Computed values

At the r2SCAN level, the (301) face of Au2NaSi (Pnma) shows a specific surface energy of 0.62 J m-2.

According to r2SCAN, GaY15Ge16O56 (Cm) (remark: without LO-TO splitting) has a highest optical phonon frequency at Γ of 799 1/cm.

At the TDDFT on the F centre (PBE0, in an embedded cluster) level, CaCs2F4 (I4/mmm) shows a band-averaged optical absorption energy of the F centre calculated with TD-DFT of 2.75 eV, a TD-DFT energy of the lowest component of the F-centre absorption band of 2.57 eV and a TD-DFT splitting of the F-centre absorption band of 0.55 eV.

At the r2SCAN+rVV10 level, AgHg2InS4 (Cm) (remark: with most of the surface rearranged) shows an elongation of the equilibrium crystal shape of 1.3, a flatness of the Wulff polyhedron of 1.01, a percentage area of the main crystallographic form in the equilibrium habit of 20 %, a Wulff-shape surface energy Σγ_hkl A_hkl/ΣA_hkl of 0.417 J m-2, a formation energy of a 5-nanometer particle of -0.273 eV per atom and a particle sphericity from the Wulff construction of 0.94.